{"formula": "fluorinated anatase TiO2 (101) slab with 10.3 F atoms per square nanometre", "case": "ligand transfer F* + TiCl4 → Cl* + TiFCl3, which hands Cl to a top Ti atom (originally bonded to 4 O and 2 F), periodic surface cell, 1.16 nm² in area", "xc": "r2SCAN+rVV10", "r(Cl-Ti) at the TS, bond formed [angstrom]": 2.34, "r(Ti-F) at the TS, bond formed [angstrom]": 1.81, "interatomic Ti-Cl distance in the activated complex (bond cleaved by the reaction) [angstrom]": 2.76, "interatomic F-Ti distance in the activated complex (bond cleaved by the reaction) [angstrom]": 2.60, "lower bound on ν‡, the imaginary frequency at the saddle point [cm⁻¹]": 75}